Compound & Symmetry & Case & Functional & Remark & Result \\
\hline
non-crystalline In–Ga–Zn oxide with [In]:[Ga]:[Zn] = 2:1:3 & - & H atom (neighbours In at 1.89 Å (which has 4 O), In at 2.09 Å (5 O); nearest O at 2.65 and 2.69 Å) at an O vacancy holding two H (charge +2; as one H on metal and a hydroxyl; the missing O was bonded to 4 In; nearest metals In at 2.2 Å, In at 2.2 Å, In at 2.5 Å, Zn at 3.0 Å and In at 3.1 Å) & LAK on r2SCAN geometries & such values missed their lab check, which had only other elements; a learned potential made the glass; includes a lasting rearrangement of the glass & quadrupole coupling C_Q of ²H 0.054 MHz; field-gradient asymmetry η 0.06 \\
dissociation step *SiH(CH$_3$)$_3$ → *SiH(CH$_3$)$_2$ + *CH$_3$ on Br/Mo(110) with 5.3 Br atoms per nm² already on the surface & - & supercell area of 1.12 nm² & r2SCAN+rVV10//rev-vdW-DF2 & the same calculation in rev-vdW-DF2 missed its lab check on clean surfaces' barriers; the layer rearranges into a higher form than its reference, and a lower one may exist; any barrier to entering the layer is left out; only an estimate, as no saddle converged & energy of the transition state relative to the gas-phase reactant 0.06 eV \\
wurtzite GaN with 37.5% Mg and 12.5% W on the cation sublattice & - & σ = 0, Ga$_{24}$Mg$_{18}$W$_6$N$_{48}$ SQS (one configuration), lowest path found for P reversal of 48 f.u., no constraint on the path & r2SCAN+rVV10 & not checked against measurements & switching barrier 61.8 meV per formula unit \\
gaseous W(SiHBrCl)Br4 & - & - & ωB97M-V//ωB97X-D3(BJ) & - & ground-state spin multiplicity 2 \\
a single Fe adatom on Si(100)-(2×1), with one H on each dimer atom & - & - & r2SCAN+rVV10 & this method missed its lab check on metal adatoms; the adatom is metastable, as it's lower once it enters or rearranges the surface; it lies within the top layers, so is no ordinary adatom & adsorption energy from the free atom (negative if bound) -2.852 eV \\
near-interface Ge vacancy in SiO$_2$/Ge(001) & - & 2.0 Å into Ge from interface 1, 4-fold Ge-coordinated site & HSE06 hybrid DFT & one site in one model & net spin moment (charge state -4) 0.00 μB; shortest distance across the vacancy, Ge-Ge (charge state -4) 3.08 Å; largest Hirshfeld spin of one atom, on Ge (charge state -4) -0.05 μB \\
amorphous In-Ga-Zn oxide (In:Ga:Zn = 1:3:2) & - & Ga atom (bonded to 4 O; 2.36 Å from the defect) at an O vacancy (charge +2; the missing O was bonded to 3 Ga; nearest metals Ga at 1.9 Å, Ga at 2.1 Å, Ga at 2.4 Å, Ga at 3.3 Å and Ga at 3.3 Å) & r2SCAN meta-GGA & not checked against measurements; a learned potential made the glass; includes a lasting rearrangement of the glass; without the cell's charged background, about 0.2 eV higher per unit of positive charge; with the core hole its sign may differ & initial-state Ga 1s binding-energy shift (relative to its element's mean in the defect-free film) 0.26 eV; initial-state Ga 1s binding-energy shift (relative to the same atom without the defect) -0.29 eV \\
amorphous La$_2$Hf$_2$O$_7$ network & - & reaction Hf-O + H2O → Hf-OH + H-O of one molecule with one Hf-O bond, at a representative 2.27 Å Hf–O bond, attacked Hf coordinated by 6 O, leaving O by 2 Hf and 2 La at 90°, 97° and 171° to the bond & PBE0-D3(BJ) on r2SCAN+rVV10 geometries & a learned potential made the glass; the molecule falls apart with no barrier & theoretical gap of the cell at Γ (in the product) 6.22 eV \\
cyclo[CCHCHCHCH] adsorbed on Si-terminated PtSi(011) (axes b < a < c) precovered with 12.7 Pt per nm² & - & supercell area of 1.58 nm² & rev-vdW-DF2 & this method missed its lab check on clean surfaces; the surface itself rearranges; the layer rearranges into a lower form than its reference; an adsorbed state may be short-lived; the layer is metastable & formation energy (against CH4(g) and H2(g)) 5.43 eV; change in adsorption energy from the clean surface (positive if weaker) 0.09 eV \\
zinc-blende gallium(III) antimonide & - & Zn–vacancy complex (Zn$_{\mathrm{Ga}}$–V$_{\mathrm{Sb}}$), most stable geometry for each charge state & DD-r2SCAN & not checked against measurements & lowest principal value of the elastic dipole (positive if it expands the crystal) (charge +2, Fermi level at the valence band top) 7.3 eV; middle principal value of the elastic dipole (positive if it expands the crystal) (charge +2, Fermi level at the valence band top) 9.7 eV; highest principal value of the elastic dipole (positive if it expands the crystal) (charge +2, Fermi level at the valence band top) 9.7 eV \\
amorphous Ga-Zn-O with Ga:Zn = 1:1 & - & O atom (neighbours Ga at 1.89 Å (which has 4 O), Ga at 1.90 Å (4 O), Ga at 1.99 Å (4 O), Zn at 2.48 Å (4 O); 2.62 Å from the defect) at an O vacancy (charge +2; the missing O was bonded to 1 Ga and 3 Zn; nearest metals Ga at 2.2 Å, Zn at 2.7 Å, Zn at 2.8 Å, Zn at 2.8 Å and Zn at 3.1 Å) & LAK on r2SCAN geometries & such values missed their lab check; a learned potential made the glass; includes a lasting rearrangement of the glass & quadrupole coupling C_Q of ¹⁷O 3.01 MHz; field-gradient asymmetry η 0.40 \\
amorphous Ga2O3 & - & O atom (bonded to 3 Ga; 2.92 Å from the defect) at interstitial H (charge +1; as a hydroxyl; nearest metals Ga at 2.4 Å, Ga at 2.4 Å, Ga at 2.6 Å, Ga at 2.7 Å and Ga at 3.4 Å) & LAK on r2SCAN geometries & such values missed their lab check; a learned potential made the glass & quadrupole coupling C_Q of ¹⁷O 5.22 MHz \\
monoclinic hafnium dioxide & - & In–Si complex (In$_{\mathrm{Hf}}$–Si$_{\mathrm{Hf}}$), charge 0, spin 1/2, about C1 symmetry, nucleus: O with 1 Si at 1.83 Å and 2 Hf at 2.11 Å, 2.48 Å from the atom with the most spin & HSE06 hybrid DFT & a lower, rearranged state exists & principal ¹⁷O hyperfine value (smallest in size) 0.39 MHz; principal ¹⁷O hyperfine value (middle in size) 0.46 MHz; principal ¹⁷O hyperfine value (largest in size) -9.07 MHz; core-polarization part of the isotropic ¹⁷O hyperfine coupling 2.38 MHz \\
clean Ge(001)-2×1 with −3.0% in-plane biaxial strain & - & neutral S atom on Ge's site, 1.20 nm² supercell & HSE06-D3(BJ)//r2SCAN+rVV10 & r2SCAN+rVV10 missed its lab check; includes a rearrangement of the surface; its electronic state is in doubt; the dopant has lost some of that site's bonds & segregation energy from the ninth atomic layer to the third atomic layer (between the dimer rows) (negative if favourable) -0.83 eV; segregation energy from the ninth atomic layer to the fourth atomic layer (under a dimer row) (negative if favourable) -1.20 eV \\
gaseous IrCp(CO)(thf) & - & name: carbonyl(cyclopentadienyl)(tetrahydrofuran)iridium & ωB97M-V//ωB97X-D3(BJ) & not checked against measurements & vertical ionization energy 6.11 eV; adiabatic ionization energy 5.82 eV; adiabatic electron affinity (the anion is in loosely held pieces) 0.78 eV; anion vertical detachment energy (the anion is in loosely held pieces) 2.03 eV \\
gas-phase ligand exchange W((CH3)3CN)2(N(CH3)2)2 + BH3 → WH((CH3)3CN)2(N(CH3)2) + BH2N(CH3)2 & - & - & transition-state theory with Eckart tunneling on ωB97M-V//ωB97X-D3(BJ) & not checked against measurements; in ωB97M-V at 300 °C it's limited by collisions, so only an upper bound; overstated, as the saddle lies below the reactants & log10 of the rate constant in cm³ molecule⁻¹ s⁻¹ (100 °C, high-pressure limit) -9.2; log10 of the rate constant in cm³ molecule⁻¹ s⁻¹ (200 °C, high-pressure limit) -9.2; log10 of the rate constant in cm³ molecule⁻¹ s⁻¹ (300 °C, high-pressure limit) -9.1; log10 of the rate constant in cm³ molecule⁻¹ s⁻¹ (400 °C, high-pressure limit) -9.1 \\
splitting of the B(OH)$_2$-OSi(OH)$_3$ cluster (borosilicate glass model) at its B-O linkage by F⁻ in aqueous medium & - & with 2 extra explicit water molecules and 1 M etchant, via an associative route & LC-ωPBE-D3(BJ)/SMD//B3LYP-D4 & this method missed its lab check; the change with temperature is unreliable & log10 of the Eyring rate per bond in s⁻¹ (80 °C, 1 mol/L of etchant) 1.1 \\
bare AlN(10-10) & - & ordered monolayer of the sulfonic acid C8H18O3S (R-SO3H → RSO3* + H*, R = octyl, H* on a surface anion) & optB88-vdW on rev-vdW-DF2 geometries & this kind of calculation missed its lab check & packing density with the lowest energy per molecule (out of 2.59, 3.24 and 4.32) 3.24 molecules/nm² \\
Al$_3$Pt$_2$ & P$\bar{3}$m1, no. 164 & substrate-free layer, 2.99 nm thick, parallel to the (10$\bar{1}$0) plane, 25 atomic planes thick, aluminum outermost on each side & PBEsol on rescaled r2SCAN geometries & not checked against measurements & excess energy over the bulk crystal (0 K, surplus atoms referred to Al metal) 0.094 eV/atom; excess energy per nominal surface area (0 K, surplus atoms referred to Al metal) 1.42 J/m² \\
V_O near the interface of amorphous HfO$_2$ deposited on monolayer WSe$_2$ & - & z = 3.2 Å into a-HfO$_2$ (z = 0 at interface 1), bonding neighbors: 3 Hf & HSE06+D3(BJ) & one site in one model; a nearby site is lower; a lower state of another sort isn't counted; the defect moves or rebonds away from this site; a lower structure may be missing; this method missed its lab check & effective correlation energy U (charge +1) 0.31 eV \\
gas-phase ligand-exchange reaction Si(CH$_2$CH$_3$)$_2$(CH$_3$)$_2$ + Zn(C$_2$H$_5$)$_2$ → Si(CH$_2$CH$_3$)$_3$(CH$_3$) + Zn(C$_2$H$_5$)(CH$_3$) & - & - & PBE0-D3(BJ)//ωB97X-D3(BJ) & not checked against measurements & activation enthalpy at 298 K (from separated reactants, singlet path) 204.9 kJ/mol \\
a Ga vacancy with added 2 H near the interface of Si3N4 on the polar faces of Al0.25Ga0.75N & - & 3.2 Å into the Al0.25Ga0.75N from interface 1, the metal face, (0001), of Al0.25Ga0.75N against Si3N4 & r2SCAN meta-GGA & one site in one model; the defect moves or rebonds away from this site; not checked against measurements & binding energy (positive if bound) relative to 2 free H atoms (Fermi level at the VBM of Al0.25Ga0.75N) 8.66 eV \\
the aqueous oxidation of the Si-Ge bond of Si(OH)3-Ge(GeH3)3 (a cluster model of SiGe) by peracetic acid & - & 3 further explicit waters, etchant at 1 mol/L, multistep oxidation & ωB97M-V/C-PCM//B3LYP-D4 & this method missed its lab check; in ωB97M-V/SMD it lies below a neighboring minimum, so is no barrier from that side & Gibbs energy of the second transition state relative to the separated reactants (H transfer, 25 °C) 58.9 kJ/mol \\
HfZrO$_4$ (hafnium zirconate) & Pc, no. 7 & Al–C complex (Al$_{\mathrm{Hf}}$–C$_{\mathrm{O}}$), polar o-phase, alternating Hf/Zr (001) layers, q = 0, 3-coordinate O site, defect point group C1 & r2SCAN meta-GGA & - & bond length C-O (at the defect) 1.487 Å; mean distance from Al to 2 O neighbours (for the defect's Al) 1.792 Å; net spin moment 1 μB \\